Simulation summary

r2SCAN ΔSCF on r2SCAN+rVV10 geometries gives a surface Y atom (bonded to 5 O, and to O of the adsorbate; 1.5 Å below the adsorbate-free surface's top heavy atom; one of 3 alike) beside the adsorbed product of the step OH* + MeSO3H → O3SMe* + H2O on hydroxylated (111) surface of bixbyite-type Y$_2$O$_3$ with a bridging OH coverage of 3.1 nm⁻² (coverage = 0.52/nm2) (remark: its lab check passed, but had no case like this; the product may have lower forms; less sure for a transition metal in a compound) a ΔE$_B$(Y 3d5/2) relative to the substrate line of 0.22 eV, an initial-state Y 3d5/2 chemical shift referenced to the substrate signal of 0.18 eV and a final-state contribution to the Y 3d5/2 core-level shift relative to the substrate peak of 0.04 eV.